[r2SCAN+U] monoclinic BiFeO₄ [#13]: elastic shear modulus = 73 GPa, Young's modulus E = 191 GPa
[DFT-r2SCAN] tetragonal Ba₃CaMg₂Sn₃ [#129]: elastic shear modulus = 20 GPa, Young's modulus E = 50 GPa
[DFT-PBEsol] monoclinic Cs₂RbCuWTeS₄ [#11]: elastic shear modulus = 5 GPa, Young's modulus E = 12 GPa
[DFT-r2SCAN] trigonal NaTa₇Sn₂C₆ [#164]: elastic shear modulus = 92 GPa, Young's modulus E = 235 GPa
[DFT-r2SCAN] orthorhombic RuIr₃O₈ [#71]: elastic shear modulus = 108 GPa, Young's modulus E = 288 GPa
[DFT-r2SCAN] hexagonal LaB₇C₃N₄ [#176]: elastic shear modulus = 66 GPa, Young's modulus E = 169 GPa
[r2SCAN+D4] triclinic Li₄C₂₄O₁₅N₄H₂₄Te [#1]: elastic shear modulus = 9 GPa, Young's modulus E = 25 GPa
[DFT-r2SCAN] Ce7Y2Pt2Pa2O24 [Immm]: elastic shear modulus = 76 GPa, Young's modulus E = 202 GPa
[DFT-r2SCAN] orthorhombic ScTi₃Ru₆Si₂ [#71]: elastic shear modulus = 106 GPa, Young's modulus E = 277 GPa
[DFT-r2SCAN] tetragonal Mn₄AlBi₂Sb₂ [#84]: elastic shear modulus = 17 GPa, Young's modulus E = 46 GPa
[DFT-r2SCAN] tetragonal NaSr₄SnSe₄ [#82]: elastic shear modulus = 23 GPa, Young's modulus E = 57 GPa
[DFT-r2SCAN] trigonal PdPtCu [#156]: elastic shear modulus = 68 GPa, Young's modulus E = 184 GPa